Calculated properties

surface reaction MoOBr2(a) → MoOBr(a) + Br(a) on the Si termination of hexagonal MoSi2(10-11)
functional: rev-vdW-DF2
transition-state Mo–Br bond length for the bond being broken: 3.27 Å
abs(ν_imag) at the TS, rigid slab: 70 cm-1
net atomic Bader charges summed over the adsorbate in the transition state: -1.69 e
ZPVE correction to the forward barrier height: -0.01 eV